Calculated properties

Q: What does r2SCAN meta-GGA give for NiTi2S4 (P2/m)?
A: The net magnetization is 0.04 Bohr magnetons per atom.